Calculations on BiSnF5 (C2/c) with r²SCAN yield an electron effective mass m* of 0.71 m_e.